Calculated properties

| Formula | Space group | System | Functional | Remark | Result |
|---|---|---|---|---|---|
| monoclinic Al₂Cu | C2/m | +1% biaxial strain in (001), no Poisson relaxation | EAM (force field) | - | energy relative to the unstrained cell 3.386 meV/atom; mean in-plane stress, positive in tension 3.949 GPa |
| rhombohedral Ga₃AlO₆ | R3 | biaxial ε_∥ = +3%, (0001) plane | PET-OMat-S (machine-learned potential) | - | energy relative to the unstrained cell 23.03 meV/atom; mean in-plane stress, positive in tension 12.24 GPa |
| CdCoBr₄ | - | 2D slab, -2% equibiaxial in-plane strain | SevenNet-0 (machine-learned potential) | - | energy relative to the unstrained cell 4.620 meV/atom; mean in-plane stress, positive in tension -0.860 N/m |
| Hg2Cd2S3Se | P3m1 | -1.5% biaxial strain in the (11-20) plane, other dimensions held | DFT (PBEsol) | - | energy relative to the unstrained cell 5.212 meV/atom; mean in-plane stress, positive in tension -2.030 GPa |
| rhombohedral In₂Ga₃P₅ | R3m | -2.25% biaxial strain in (0001), no Poisson relaxation | GFN1-xTB (tight binding) | - | energy relative to the unstrained cell 13.20 meV/atom; mean in-plane stress, positive in tension -4.186 GPa |
| SnGe | F-43m | +1.5% shear strain between [110] and [001] | GFN1-xTB (tight binding) | - | energy relative to the unstrained cell 0.462 meV/atom; shear stress 0.373 GPa |
| delta′-Ti2N | I41/amd | -1% biaxial strain in the (100) plane | PET-MAD-S 1.6 (machine-learned potential) | - | energy relative to the unstrained cell 3.190 meV/atom; mean in-plane stress, positive in tension -4.038 GPa |
| orthorhombic SnGe₂SeTe₂ | Imm2 | +3.6% biaxial strain in (001), no Poisson relaxation | DFT (PBE) | doubtful | energy relative to the unstrained cell 21.09 meV/atom |
| orthorhombic Nb₂O₅ | Cmmm | uniaxially strained by +0.8% along [100] | DFT (PBE) | - | energy relative to the unstrained cell 0.612 meV/atom; uniaxial stress, positive in tension 1.730 GPa |
| cubic Te | Pm3̄m | biaxial ε_∥ = -1.2%, (001) plane | DFT (LDA) | doubtful: it includes the strain energy of another functional's geometry | energy relative to the unstrained cell -5.676 meV/atom |
| tetragonal Li₂PbGeS₄ | I4̄ | -3% biaxial strain in (001), no Poisson relaxation | SevenNet-0 (machine-learned potential) | - | energy relative to the unstrained cell 8.759 meV/atom; mean in-plane stress, positive in tension -2.003 GPa |
| trigonal MgZn₂O₃ | P3m1 | biaxial ε_∥ = +1.5%, (0001) plane | DFT (r2SCAN) | - | energy relative to the unstrained cell 3.334 meV/atom; mean in-plane stress, positive in tension 2.988 GPa |